DFT results

tetragonal Pd₂Al₁₃ (No. 87) was studied in r2SCAN, where its total magnetic moment per atom equals 0.00 μB per atom.